{"compound": "TlLi2I3", "space_group": "P-4m2, no. 115", "system": "Hg replacing Tl, 1 in every 4 substituted", "method": "LDA", "remark": "doubtful: it includes the strain energy of another functional's geometry", "substitution energy [eV]": 2.01}